Within LDA on r²SCAN+rVV10 geometries, a freestanding HfO2 membrane with (100) faces and 6 cation layers, derived from the polar oIII polymorph (Pca2_1) (polar axis c, 1×2 cell, bare, doped with 2 Y for Hf and 1 O vacancy per 51 Å² cell, dopants in the middle layers) (remark: not checked against measurements; the doped film is only metastable) is found to have a solution energy relative to bixbyite Y2O3 and monoclinic HfO2 of 0.562 eV per Y and a magnitude of the dopant-induced change in the vacuum potential step across the slab of 0.38 eV.
gaseous Al(CH2CHCH2)(C2H5)2 (10 Pa in 100 Pa of N2) was studied in unimolecular rate theory on ωB97M(2)//PBE0-D3(BJ) (remark: the same calculation in ωB97M-V missed its lab check on main-group rates), where its decadic logarithm of the maximum total rate coefficient for single-step unimolecular decomposition in s⁻¹ at 100 °C equals -6.7, its decadic logarithm of the maximum total rate coefficient for single-step unimolecular decomposition in s⁻¹ at 200 °C equals -2.5, its decadic logarithm of the maximum total rate coefficient for single-step unimolecular decomposition in s⁻¹ at 300 °C equals 0.2, its decadic logarithm of the maximum total rate coefficient for single-step unimolecular decomposition in s⁻¹ at 400 °C equals 2.1 and its temperature giving an upper bound of 0.01 s⁻¹ on the total first-order rate constant for one-step unimolecular decomposition equals 215 °C.
Within r²SCAN+rVV10, the etch step *AlCl + HCl(g) → *AlCl-Cl + H (on 1 Cl) (HCl splitting its H-Cl bond) on chlorinated α-Al2O3(0001) surface with 5.1 terminal Cl/nm² and 5.1 bridging OH/nm² (lateral cell size: 1.37 nm²) (remark: not checked against measurements) is found to have an energy barrier from the adsorbed reactants to the transition state of 0.53 eV, an energy of the transition state with respect to the infinitely separated reactants of 0.35 eV and an overall barrier height (largest energy of any state relative to any preceding state) of 0.53 eV.
The reaction [C4H9S]* + HfCl4 → Cl* + [C4H9S]HfCl3* at a full inhibitor layer of butanethiol (bound by BuSH → C4H9S* + H*; 4.4 per nm²) on clean (010) surface of orthorhombic NiSi (Pnma, b < a and b < c) (lateral cell area 1.13 nm², under 10 Pa of gas) was studied in transition-state theory on r²SCAN+rVV10 (remark: not checked against measurements; other bonds change too; the product can fall back, so it assumes a further step that takes 1 s; the slab has a lower form; with estimated vibrations), where its log10 of the net turnover frequency in s⁻¹ at 150 °C, neglecting competing reactions equals -3.5, its log10 of the net turnover frequency in s⁻¹ at 250 °C, neglecting competing reactions equals -5.3 and its log10 of the net turnover frequency in s⁻¹ at 350 °C, neglecting competing reactions equals -6.6.
Within HSE06 on r²SCAN geometries, an In atom (neighbours O at 2.04, 2.09, 2.11, 2.15 and 2.32 Å; nearest metal Zn at 3.16 Å; 5.11 Å from the defect) at an O vacancy (charge +1; the missing O was bonded to 3 In and 1 Zn; nearest metals Zn at 1.7 Å, In at 2.1 Å, In at 2.4 Å, In at 2.7 Å and In at 3.4 Å) in amorphous In-Ga-Zn oxide (In:Ga:Zn = 3:1:2) (remark: not checked against measurements; a learned potential made the glass; it may ionize in a larger cell; this method's Ga and In couplings were 30 to 70% too small in two measured radicals; the isotropic part lacks core polarization; this form is never the stable one in HSE06) is found to have a ¹¹⁵In isotropic hyperfine coupling constant of 86.0 MHz, a ¹¹⁵In A-tensor principal value (smallest by absolute value) of 85.0 MHz, an intermediate-magnitude principal value of the ¹¹⁵In hyperfine tensor of 85.0 MHz and a ¹¹⁵In A-tensor principal value (largest by absolute value) of 88.0 MHz.
Si(CH3)2(OH) adsorbed on W(110) was studied in rev-vdW-DF2, where its adsorbate net charge from Bader charge analysis equals -0.30 e, its ΔΦ upon adsorption (1 adsorbate per 1.14 nm²) equals -0.79 eV and its upper end of the adsorbate's harmonic vibrational spectrum equals 3608 cm⁻¹.
An ordered monolayer of the thiol C10H5F17S (R-SH → RS* + ½ H2, R = 1H,1H,2H,2H-perfluorodecyl) on clean TiN(100) surface (Γ = 2.8 molecules nm⁻², 1/cell) was studied in BEEF-vdW on rev-vdW-DF2 geometries (remark: not checked against measurements), where its SAM formation energy per molecule vs the unfunctionalized surface and gas-phase precursor (negative if exothermic) equals -1.84 eV and its work function Φ of the uncoated substrate equals 3.15 eV.
Within DFT-PBEsol, the band of the O-H stretch of hydrogen-bonded OH2 bonded to Al (the 5th highest in wavenumber of 6 such; one mode per cell) on AlN(0001) covered by 3/4 ML OH + 1/4 ML H2O at Al atop sites (slab model with a cell area of 1.0 nm²) (remark: the slab has an unscreened polarization field) is found to have a harm. freq. of 2317 cm⁻¹.
the reaction Cu(dmap)* + H* → Cu* + Hdmap* on Al-terminated θ-CuAl2(001) (Hdmap: 1-dimethylamino-2-propanol, dmap: 1-dimethylamino-2-propoxide) was studied in rev-vdW-DF2 (remark: this method puts whole depositions too far uphill; the surface itself rearranges), where its energy of reaction with all species adsorbed separately equals 1.11 eV.
Within ωB97M-V//ωB97X-D3(BJ), the reaction GeCl(NH2)2(g) + e⁻ → GeCl(NH2)⁺(g) + NH2(g) + 2e⁻ (remark: not checked against measurements) is found to have a 0 K thermochemical threshold energy of 10.89 eV.
the aqueous conversion of [TiO(C3H4O4)(H2O)4]²⁺ (distorted octahedral, singlet, ligand bound by 1 carboxyl O, protonated at carboxyl O ×2) to [Ti(C3H3O4)(OH)(H2O)3]²⁺ (octahedral, singlet, ligand bound by 2 carboxyl O, protonated at carboxyl O) (balanced by liquid water; ligand, in any protonation state: malonate) was studied in ωB97M-V/SMD//B3LYP-D4 with no outer waters (remark: not checked against measurements), where its Gibbs energy change under standard-state conditions at 25 °C equals 9.6 kJ/mol.
Within hybrid DFT (HSE06), B on S's site in wurtzite CdS in P63mc (remark: a further charge may be stable) is found to have an upper limit of the stable charge-state range of 3 e and a lowest stable charge state q of -1 e.
half-Heusler MgPtSb in F-43m was studied in DFT (r2SCAN) (remark: not checked against measurements), where its percentage Mg s character of the projected density of states at the Fermi level equals 2 %, its Mg p-orbital share of the PDOS at E_F equals 5 %, its percentage Pt s character of the projected density of states at the Fermi level equals 3 %, its Pt p-orbital share of the PDOS at E_F equals 9 %, its Pt d contribution to the projected density of states at the Fermi level equals 25 % and its percentage Sb s character of the projected density of states at the Fermi level equals 3 %.
Within hybrid DFT (HSE06), Ga-site Ta (Ta_Ga) in gallium(III) nitride (GaN) (overall spin moment 0 μB when the defect charge is +2, 1 μB when it is +1) (remark: such values missed their lab check) is found to have a ΔE_rel at q = +2, initial geometry q = +1 of 0.68 eV, a S_HR in charge state +2, from the geometry of charge state +1 of 16, an effective vibrational quantum ħΩ at charge +2 along the generalized coordinate Q between charge states +2 and +1 of 38 meV, an effective vibrational quantum ħΩ at charge +1 along the generalized coordinate Q between charge states +2 and +1 of 35 meV and a 0 K emission peak width (FWHM) for capture of a VBM hole by the +1 charge state of 0.43 eV.
Within ωB97M-V/SMD//B3LYP-D4, the aqueous oxidation of the Si-H bond of Si(OSiH3)2(SiH3)-H (a cluster model of silicon's native oxide) by H2O2 (1 M etchant, +3 explicit H2O, multi-step oxidation) (remark: this method missed its lab check; the change with temperature is unreliable) is found to have an activation free energy at 80 °C (largest rise from the reactants or any earlier minimum) of 128.8 kJ/mol and a log10 k (Eyring, per bond, k in s⁻¹, 80 °C, 1 M etchant) of -6.2.
Within r²SCAN+rVV10//rev-vdW-DF2, dissociation of adsorbed SiBrI into SiBr* and I* on Si-terminated t-MoSi2(112) (tetragonal) (remark: not checked against measurements; the surface itself rearranges) is found to have an energy of reaction with all species adsorbed separately of -0.35 eV.
the reaction SiCl3OCH3* → SiCl2OCH3* + Cl* on Si-terminated NbSi2(10-12) was studied in RPBE//rev-vdW-DF2 (remark: DFT didn't follow the whole path; the reactant is unbound in this method, so this means little), where its activation energy from the adsorbed reactant equals 0.89 eV.
interstitial H in amorphous In-Ga-Zn oxide (In:Ga:Zn = 2:2:1) (mean over 4 sites with 1 In + 1 Ga around the site) was studied in hybrid DFT (HSE06) (remark: a learned potential made the glass; not checked against measurements; in r2SCAN it would probably ionise first at some sites), where its ΔE‡ of the lowest-barrier H hop among metals, defect charge -1 equals 0.52 eV.
Within r²SCAN-D4//ωB97X-D3(BJ), the gas-phase ion-pair dissociation e⁻ + IrH(CO)2 → Ir(CO)2⁺ + H⁻ + e⁻ (remark: not checked against measurements; a ground state's spin is unsure) is found to have a 0 K thermochemical threshold energy of 10.74 eV.
Within RPBE ΔSCF on r²SCAN+rVV10 geometries, a C atom (bonded to 3 H and Al; one of 2 alike) of intact adsorbed AlMe2(OiPr) on O-covered Ir(111) (0.25 ML, fcc sites, 2×2) (surface coverage 0.98 nm⁻²) (remark: not checked against measurements; at best metastable, as a reacted form is lower) is found to have a shift in carbon 1s binding energy from that of C bonded to 3 H and Al in vapor-phase dimethylaluminum isopropoxide (DMAI), once the pre-adsorption surface work function is added of -1.62 eV.
the gas-phase dissociation CH2=CMeCOOMe⁻ → CH3C(CH2)C(O)OCH2 + H⁻ (parent molecule: methyl methacrylate) was studied in ωB97M-V//ωB97X-D3(BJ) (remark: not checked against measurements; a structure keeps a stray imaginary mode; the ion is at best metastable), where its D(0 K) equals 3.27 eV.
Within r²SCAN+rVV10, an isolated Fe atom on suspended single-layer h-BN containing a hexavacancy whose 6 edge atoms are each passivated by one H (remark: this method missed its lab check; a lower path may be missing) is found to have a saddle-point energy for passing through, measured from the free-atom limit of 0.27 eV, an energy of the penetration transition state referenced to bulk Fe of 5.15 eV and an energy relative to an adatom on the pristine sheet at the transition state for passing through of 0.66 eV.
the Ta-doped Σ3 (111)[1-10] coherent twin grain boundary of fcc Cu (1.51 solutes per nm² of boundary) was studied in DFT-PBEsol (remark: the same calculation in r2SCAN missed its lab check; the solute's site lies off the boundary plane), where its solute segregation energy from its most stable site in bulk Cu to the most favourable segregation site (negative for exothermic segregation) equals 0.00 eV.
Within r²SCAN+rVV10, a free-standing (100) film of 6 cation layers cut from β (C2/m) Ga2O3 (indexed on a 12.2 × 3.0 × 5.8 Å cell, 2×1 cell, with 2 HCl taken up on each face per 35 Å² cell) (remark: not checked against measurements; sensitive to the arrangement of H) is found to have an absolute value of the vacuum-level discontinuity across the film of 0.00 eV and an ionization energy shift with respect to the bare film (referenced to the bulk band edge, average of both faces) of 0.58 eV.